DFT results

r²SCAN+rVV10 predicts that ScSbS3 (P21/m) has a net spin moment of 0.0 μB per atom.
r2SCAN gives ZrNiH (Cmcm, orthorhombic) a G of 40 GPa and a Young's modulus E of 109 GPa.
HSE06 fit to orders, Monte Carlo predicts that ZnCr2Se4 (Fd-3m, cubic) has a Curie temperature T_C from exchange parameters fitted to HSE06 energies of magnetic configurations of 92 K.
r²SCAN+rVV10 gives Au3PTe4 (Pmn21, orthorhombic) a net spin moment of 0.0 μB per atom.
r2SCAN gives the Mn2CoB2 (111) surface (P4/mbm, tetragonal) a γ_surf of 3.0 J/m².
HSE06 predicts that Ba4Si3Br2 (P21/c, monoclinic) has a calculated bandgap of 0.7 eV.
r2SCAN gives the SrCuBi (11-24) surface (P63/mmc, hexagonal) an ionisation energy of 3.5 eV.
the RPA on a reaction (on r²SCAN's orbitals) predicts that chalcopyrite-type BeSiP2 has a RPA energy released on O2 uptake of 9.21 eV per molecule.
r²SCAN+rVV10 gives NaCaP3O9 (P-1) a net spin moment of 0.0 μB per atom.
r2SCAN gives the ordered In0.125Ga0.875As (110) surface (F-43m, cubic) a γ_surf of 0.7 J/m².
AFQMC on cohesion (against r²SCAN) gives SrZn2O3 (Immm, orthorhombic) an AFQMC correction to the cohesive energy of -0.04 eV/atom.
r²SCAN+U gives Cu(AsF6)F (Imma) a K_0 of 19 GPa.